## rhombohedral CuSmO₂ in R3̄m
HSE06 results
remark: 4f levels left out
calculated least direct gap: 3.89 eV

## monoclinic Bi₃AgSe₅ in C2/m
HSE06 results
calculated least direct gap: 0.82 eV
calculated band gap with spin-orbit coupling: 0.28 eV
calculated least direct gap with spin-orbit coupling: 0.30 eV

## Rb3K3Se4S2 in P-62m
HSE06 results
calculated least direct gap: 2.20 eV
calculated band gap with spin-orbit coupling: 1.75 eV
calculated least direct gap with spin-orbit coupling: 2.09 eV

## Co2P3O10 in C2/c
HSE06 results
calculated least direct gap: 0.19 eV

## rhombohedral GeSb₂Te₄ in R3m
GW (G0W0 from HSE06) results
calculated least direct gap: 0.48 eV
quasiparticle weight at valence top: 0.77
quasiparticle weight at conduction bottom: 0.77

## Cu3B7O13Br in F-43c
HSE06 results
calculated least direct gap: 3.16 eV

## orthorhombic CuCeNaTe₃ in Cmcm
HSE06 results
calculated least direct gap: 1.27 eV
calculated band gap with spin-orbit coupling: 0.93 eV
calculated least direct gap with spin-orbit coupling: 1.12 eV

## rhombohedral NiAgF₆ in R3̄
HSE06 results
calculated least direct gap: 0.84 eV

## monoclinic FeWP₂O₈ in P2₁/m
HSE06 results
calculated least direct gap: 1.76 eV

## monoclinic C₁₃H₁₃N in P2₁
r²SCAN+rVV10 results
calculated least direct gap: 3.39 eV

## rhombohedral Cr₂SrBaO₈ in R3̄
r²SCAN results
calculated least direct gap: 3.43 eV

## orthorhombic NpAgBa₂S₅ in Cmc2₁
HSE06 results
calculated least direct gap: 1.10 eV

## monoclinic Sn₃Na₂Cl₈ in C2/m
HSE06 results
calculated least direct gap: 3.57 eV
calculated band gap with spin-orbit coupling: 3.52 eV
calculated least direct gap with spin-orbit coupling: 3.52 eV

## rhombohedral ZnAg₆F₈ in R3̄
HSE06 results
calculated least direct gap: 2.23 eV
calculated band gap with spin-orbit coupling: 2.13 eV

## monoclinic CrNa₂Cl₆ in P2₁/c
HSE06 results
calculated least direct gap: 1.28 eV

## monoclinic LiO₂ in P2₁/c
HSE06 results
calculated least direct gap: 2.19 eV